First-principles data

Task: estimate the r2SCAN+rVV10 result for YSc₂Te (Cmcm).
Answer: Fermi-level DOS projected onto Y 4d orbitals (per eV per Y atom) 0.73, Fermi-level DOS projected onto Sc 3d orbitals (per eV per Sc atom) 0.97, Fermi-level DOS projected onto Te 5s orbitals (per eV per Te atom) 0.007 and Fermi-level DOS projected onto Te 5p orbitals (per eV per Te atom) 0.059

Task: estimate the r2SCAN+rVV10 result for Na₃Sn₄Cl₁₂ (Im3̄).
Answer: Fermi-level DOS projected onto Sn 5s orbitals (per eV per Sn atom) 0.30, Fermi-level DOS projected onto Sn 5p orbitals (per eV per Sn atom) 0.038 and Fermi-level DOS projected onto Cl 3p orbitals (per eV per Cl atom) 0.14

Q: What does r²SCAN give for Y₄PdBi (P2₁/m)?
A: The Fermi-level DOS projected onto Y 4d orbitals (per eV per Y atom) is 0.85, the Fermi-level DOS projected onto Pd 4d orbitals (per eV per Pd atom) is 0.12, the Fermi-level DOS projected onto Bi 6s orbitals (per eV per Bi atom) is 0.015 and the Fermi-level DOS projected onto Bi 6p orbitals (per eV per Bi atom) is 0.12.

Task: estimate the r²SCAN result for CuNiRhS₄ (Imma).
Answer: Fermi-level DOS projected onto Cu 3d orbitals (per eV per Cu atom) 0.33, Fermi-level DOS projected onto Ni 3d orbitals (per eV per Ni atom) 0.23, Fermi-level DOS projected onto Rh 4d orbitals (per eV per Rh atom) 0.19 and Fermi-level DOS projected onto S 3p orbitals (per eV per S atom) 0.33